Formula	Case	Functional	Remark	Result
Y-doped t-Hf0.5Zr0.5O2 (P42/nmc) with 6.25% cation substitution, 1.56% charge-compensating and 1.56% uncompensated O vacancies per O site	zero stress, one Hf15Zr15Y2O62 special quasirandom structure (SQS)	PBEsol	not checked against measurements	computed band gap Eg (counting any defect levels) 1.27 eV
rock-salt MgO with 2 Be for Mg in 16 formula units	one quasi-random cell, (111) film at +2% biaxial strain, space group P1	DD-PBE0 on r2SCAN+rVV10 geometries	not checked against measurements	computed band gap Eg 7.44 eV
tetragonal (P42/nmc) phase of Hf0.5Zr0.5O2 doped with Y on 6.25% of cation sites, with 1.56% of the O sites vacant for charge compensation	lattice-matched to the polar phase's (111) plane under -2% biaxial strain, own minimum-energy orientation, cation disorder from a single Hf15Zr15Y2O63 SQS	r2SCAN+rVV10	not checked against measurements; the tetragonal cell is distorted, and is tetragonal only on average	computed band gap Eg (counting any defect levels) 4.67 eV
α-PbO2-like TiO2 with Sn occupying 3 of the Ti sites in 8 formula units	SQS, no configurational averaging, zero stress, space group: P1	HSE06 on r2SCAN+rVV10 geometries	not checked against measurements; the α-PbO2-type cell's phonons weren't tested	computed band gap Eg 4.38 eV
a bilayer of MoSSe (S-Mo-Se from the bottom) on MoSSe (Se-Mo-S from the bottom) in AbA BaB stacking	sites lettered from the bottom, anions in capitals	optB86b-vdW	not checked against measurements	computed band gap Eg 0.98 eV
rutile-type TiO2–HfO2 superlattice with (100) interfaces	5 + 1 cation layers per period, relaxed at zero stress, P2	HSE06 on r2SCAN+rVV10 geometries	not checked against measurements; the rutile cell can't hold a distortion that may lower it	computed band gap Eg 3.55 eV
wurtzite CdS, 180° domain wall, (10-10) wall plane	zigzag-type domain wall, IDB* configuration, strained biaxially by -3% transverse to the polar axis	HSE06 on r2SCAN+rVV10 geometries	not checked against measurements; small changes of the gap are unreliable	computed band gap Eg (of a single domain, on the supercell's k-mesh) 2.11 eV; computed band gap Eg (with the walls, on the supercell's k-mesh) 2.14 eV; valence band maximum referenced to the monodomain VBM 0.02 eV; CBM relative to the single-domain CBM 0.05 eV
non-polar orthorhombic (Pbcn) HfO2 with Si on 6.25% of the cation sites, with the dopants filling adjacent cation planes in turn, normal to the polar phase's b axis	no applied stress or strain, modeled with a Hf30Si2O64 cell	HSE06 on r2SCAN+rVV10 geometries	not checked against measurements	computed band gap Eg (counting any defect levels) 6.12 eV